DFT results

| crystal | symmetry | case | functional | remark | result |
|---|---|---|---|---|---|
| Li4Mg | No. 12 | - | rSCAN | - | density of states within about 0.2 eV of the Fermi energy 0.466 states/eV per atom |
| GeSi2 | No. 8 | -2% [100] uniaxial strain | DFT-PBEsol | - | longest Ge bond length in the first coordination shell 2.444 Å; average strain perpendicular to the loading direction 0.477 % |
| K3NaCr2O8 | P-3m1 | +2% uniaxial strain along [0001] | DFT-PBEsol | - | total energy per atom referenced to zero strain 1.058 meV atom⁻¹; σ (uniaxial, tension positive) 1.215 GPa |
| shandite-type Co3Sn2S2 | - | - | DFT-r2SCAN | doubtful: it includes the strain energy of another functional's geometry | E_f -0.3 eV per atom |
| InBeP | No. 129 | - | DFT-PBE | - | E_f -0.1 eV per atom |
| WS2 | No. 194 | biaxially strained by +3% in the (0001) plane | PBE+D3(BJ) | - | total energy per atom referenced to zero strain 27.50 meV atom⁻¹; mean biaxial stress (tension positive) 8.153 GPa |
| ZnPbO2 | No. 99 | - | HSE06@PBE | - | calculated VBM–CBM gap 1.9 eV |
| PbSi2 | No. 12 | - | revPBE | - | density of states within about 0.2 eV of the Fermi energy 0.093 states/eV per atom |